Task: estimate the r²SCAN with HSE06 band edges result for Eu on BAs(110) (remark: this method failed a lab check: a barrier's change between two contacts on one III–V crystal; this method failed a lab check: a barrier's change between two nitrides or other such compounds on Si or Ge).
Answer: n-type barrier height 1.38 eV and p-type barrier height 0.38 eV

Q: What does r²SCAN with HSE06 band edges give for PtGa2 on β-Ga2O3(001) (remark: this method failed its lab check)?
A: The n-type barrier height is 0.85 eV and the p-type barrier height is 3.33 eV.

Q: What does r²SCAN+rVV10 with HSE06 band edges give for Ag(111) on top of GeO2(100) (rutile structure)?
A: The n-type barrier height is -0.26 eV.

Q: What does r²SCAN with HSE06 band edges give for LaPt5 on AlGaN2(000-1) (remark: this method failed its lab check)?
A: The n-type barrier height is 2.98 eV and the p-type barrier height is 1.20 eV.

Q: What does r²SCAN with HSE06 band edges give for Hf5Sn3 on AlGaN2(0001) (remark: this method failed its lab check)?
A: The n-type barrier height is 0.32 eV and the p-type barrier height is 3.86 eV.

Task: estimate the r²SCAN+rVV10 with HSE06 band edges result for a Ti2AlC(0001)/Sr2ZnN2(110) Schottky contact (remark: this method failed a lab check: a barrier's change between two metals on one substrate).
Answer: n-type barrier height -0.12 eV and p-type barrier height 1.74 eV

Q: What does r²SCAN with HSE06 band edges give for Mg on Ge(001)?
A: The n-type barrier height is 0.41 eV and the p-type barrier height is 0.24 eV.

Q: What does r²SCAN with HSE06 band edges give for ScCu2Ga on diamond(001) (remark: this method failed its lab check)?
A: The n-type barrier height is 4.09 eV and the p-type barrier height is 1.21 eV.

Q: What does r²SCAN+rVV10 with HSE06 band edges give for Rh(111) on top of KBr(110) (rock salt structure)?
A: The n-type barrier height is 2.37 eV.

Q: What does r²SCAN with HSE06 band edges give for ScNiGa2 on AlGaN2(0001) (remark: this method failed its lab check)?
A: The n-type barrier height is 2.05 eV and the p-type barrier height is 2.13 eV.

Task: estimate the r²SCAN+rVV10 with HSE06 band edges result for Be(0001) on top of AlN(10−10) (wurtzite structure).
Answer: n-type barrier height 3.13 eV

Task: estimate the r²SCAN+rVV10 with HSE06 band edges result for a LaMg3(111)/La2O2Se(0001) Schottky contact (remark: this method failed a lab check: a barrier's change between two metals on one substrate).
Answer: n-type barrier height 0.53 eV and p-type barrier height 2.73 eV

Q: What does r²SCAN+rVV10 with HSE06 band edges give for a Nb2C(100)/BaCu4S3(010) Schottky contact (remark: this method failed a lab check: a barrier's change between two metals on one substrate)?
A: The n-type barrier height is -0.12 eV and the p-type barrier height is 0.99 eV.

Task: estimate the r²SCAN+rVV10 with HSE06 band edges result for CuPd(110) on top of Si3N4(10−10) (β-silicon nitride structure).
Answer: n-type barrier height 3.83 eV

Task: estimate the r²SCAN with HSE06 band edges result for Ti2In5 on Si(111) (remark: this method failed its lab check).
Answer: n-type barrier height 0.38 eV and p-type barrier height 0.74 eV

Q: What does r²SCAN+rVV10 with HSE06 band edges give for Bi(0001) on top of Ga2O3(100) (β-gallia structure)?
A: The n-type barrier height is 0.62 eV.

Task: estimate the r²SCAN+rVV10 with HSE06 band edges result for I4/mcm Mo2B(101) on Pmc21 AlGaN2(100) [wurtzite (11-20)] (remark: this method failed a lab check: a barrier's change between two metals on one substrate).
Answer: n-type barrier height 1.59 eV and p-type barrier height 2.80 eV

Q: What does r²SCAN with HSE06 band edges give for Y3Si5 on Si(001), with segregated Er (remark: this method failed its lab check; 4f levels left out)?
A: The n-type barrier height is 0.29 eV and the p-type barrier height is 0.82 eV.

Q: What does r²SCAN+rVV10 with HSE06 band edges give for In(101) on ZrSiO4(100) (zircon structure)?
A: The n-type barrier height is 1.67 eV.

Task: estimate the r²SCAN+rVV10 with HSE06 band edges result for a TaSi2(10-10)/Sr3Ti2O7(001) Schottky contact (remark: this method failed a lab check: a barrier's change between two metals on one substrate).
Answer: n-type barrier height 0.15 eV and p-type barrier height 3.30 eV

Task: estimate the r²SCAN+rVV10 with HSE06 band edges result for ZrSe3 monolayer contacted by TaN(110) (remark: the sheet didn't stay whole; this method failed a lab check: a barrier's change between two contacts, against spectra).
Answer: n-type barrier height 0.157 eV and p-type barrier height 1.067 eV

Q: What does r²SCAN+rVV10 with HSE06 band edges give for a RhSi(110)/CdTe(110) Schottky contact (remark: this method failed a lab check: a barrier's change between two metals on one substrate)?
A: The n-type barrier height is -0.04 eV and the p-type barrier height is 1.33 eV.

Q: What does r²SCAN+rVV10 with HSE06 band edges give for a NiS(11-20)/SnO(001) Schottky contact (remark: this method failed a lab check: a barrier's change between two metals on one substrate)?
A: The n-type barrier height is 0.05 eV and the p-type barrier height is 0.20 eV.

Q: What does r²SCAN+rVV10 with HSE06 band edges give for CuAu(101) on top of WO3(001) (monoclinic tungsten trioxide structure)?
A: The n-type barrier height is 0.35 eV.